{"formula": "VTi2AlO6", "sg": "R3", "xc": "r2SCAN", "ρ [g/cm^3]": 4.54, "cohesive energy of the solid [eV atom⁻¹]": 6.54}
{"formula": "Ta2La5O12", "sg": "C2/m", "xc": "r2SCAN", "atomic volume [Å³/atom]": 15.6}
{"formula": "γ''-NbNi3", "sg": "I4/mmm", "xc": "r2SCAN", "ρ [g/cm^3]": 9.26, "energy above the lowest-energy combination of other phases [meV per atom]": 7, "cohesive energy of the solid [eV atom⁻¹]": 5.37, "DOS at EF [per eV per atom]": 0.38}
{"formula": "ZrLu2CaSeS5", "sg": "Cm", "xc": "r2SCAN", "heat of formation [eV atom⁻¹]": -2.17}
{"formula": "Cu3In3Al2As2Se6", "sg": "I-43m", "xc": "r2SCAN+rVV10", "atomic volume [Å³/atom]": 23.7}
{"formula": "ordered Na3Ga1.5Al1.5Te2O12", "sg": "I-43d", "xc": "r2SCAN", "ρ [g/cm^3]": 4.74, "energy above the lowest-energy combination of other phases [meV per atom]": 0, "cohesive energy of the solid [eV atom⁻¹]": 4.55}
{"formula": "BiZrPa", "sg": "I4/mmm", "case": "(001) facet", "xc": "PBEsol", "work function φ [eV]": 3.24}
{"formula": "GaCu2Sc3", "sg": "F-43m", "xc": "r2SCAN", "magnetic moment [μB/atom]": 0.00}
{"formula": "SrHfB2O6", "sg": "R-3", "xc": "an estimate of Eu²⁺'s light (r2SCAN+U ΔSCF and a learned potential's force constants)", "estimated ΔE_Stokes(Eu²⁺) [eV]": 0.15, "estimated Eu²⁺ emission bandwidth at 300 K [meV]": 166}
{"formula": "Sc2MgMn2Ni2Cu2Sb5", "sg": "R3m", "case": "(0001) surface", "xc": "r2SCAN", "remark": "on the Mg side of (0001), N next to Mg, H to Cu", "dissociative adsorption barrier of gas-phase NH3 (r2SCAN) [eV]": 0.12, "kinetic barrier to dissociation of surface-bound NH3 with the r2SCAN meta-GGA [eV]": 1.04, "r2SCAN saddle-point energy for NH3 dissociation [eV]": 0.12}
{"formula": "Ta4Zr2C5", "sg": "C2/m", "xc": "r2SCAN", "atomic volume [Å³/atom]": 12.7}
{"formula": "TiBi2O5", "sg": "Cmc2_1", "case": "(010) facet", "xc": "r2SCAN", "surface energy [J m-2]": 0.67}